Computed values

Task: estimate the optB88-vdW on rev-vdW-DF2 geometries result for an ordered monolayer of the thiol C10H5F17S (R-SH → RS* + ½ H2, R = 1H,1H,2H,2H-perfluorodecyl) on clean NiAl(110) (3.46 molecules per nm², 2 per cell) (remark: this kind of calculation missed its lab check; such changes were mostly too negative; noisy by about 0.05 eV).
Answer: work function shift ΔΦ on coating 0.10 eV

Task: estimate the rev-vdW-DF2 result for an ordered monolayer of the thiol C11H22S (R-SH → RS* + ½ H2, R = undec-10-enyl) on bare (111)-oriented gold surface (4.58 molecules per nm², 1 per cell) (remark: this kind of calculation missed its lab check; without the metal adatoms that real thiolates bind; such changes were mostly too negative; without the herringbone reconstruction).
Answer: work function shift ΔΦ on coating -1.24 eV

Q: What does rev-vdW-DF2 give for an ordered monolayer of the phosphonic acid C18H39O3P (R-PO(OH)2 → RPO3H* + H*, R = octadecyl, H* on a surface anion) on Al<sub>2</sub>O<sub>3</sub>(1-102) (α phase, clean surface) (4.11 molecules per nm², 1 per cell) (remark: this kind of calculation missed its lab check; such changes were mostly too negative)?
A: The change in work function after coating, taken as the vacuum-level step with band bending neglected is -1.15 eV.

Task: estimate the BEEF-vdW on rev-vdW-DF2 geometries result for an ordered monolayer of the amine C18H39N (R-NH2 → RNH2*, R = octadecyl) on clean wz-ZnO(10-10) surface (3.98 molecules per nm², 2 per cell) (remark: this kind of calculation missed its lab check; such changes were mostly too negative).
Answer: change in work function after coating, taken as the vacuum-level step with band bending neglected -2.42 eV